Simulation summary

- CaY3 (P-6m2), Zr_Y center (next to 12 Y), 1/27 substitution: HSE06 ΔE_sub 0.29 eV